DFT results

Within DFT (LDA), gadolinium-doped tetragonal ZrO2 (space group P42/nmc) with Gd on 12.5% of its cation sites and compensating vacancies on 3.12% of its O sites (Zr28Gd4O62 SQS supercell, one configuration, matched to the polar phase's (001) plane at -2% biaxial strain, own lowest-energy orientation) (remark: not checked against measurements) is found to have a shortest pseudocubic lattice parameter of 4.963 Å, an intermediate edge length of the pseudocubic cell of 5.121 Å and a largest pseudocubic lattice parameter of 5.124 Å.